We ran harmonic transition-state theory on rev-vdW-DF2 on the reaction cyclo[CH(O)CHCHCHCH]* → cyclo[CCHCH(O)CHCH]* + H* on Mo(321) (remark: this method missed its lab check on barriers) and found that its log10 of the forward rate constant in s⁻¹ at 200 °C is 6.0, its log10 of the forward rate constant in s⁻¹ at 300 °C is 7.3, its log10 of the forward rate constant in s⁻¹ at 400 °C is 8.2 and its log10 kb (s⁻¹ per site, unit coverages) at 300 °C is 4.6. When the reaction CH3CH2CH2* → CH3CHCH2* + H* on Ru(10-15) is calculated with harmonic transition-state theory on r2SCAN+rVV10//rev-vdW-DF2 (remark: the same calculation in rev-vdW-DF2 missed its lab check on barriers), the log10 of the forward rate constant in s⁻¹ at 200 °C is 12.9, the log10 of the forward rate constant in s⁻¹ at 300 °C is 12.9, the log10 of the forward rate constant in s⁻¹ at 400 °C is 12.9 and the log10 kb (s⁻¹ per site, unit coverages) at 300 °C is 6.3.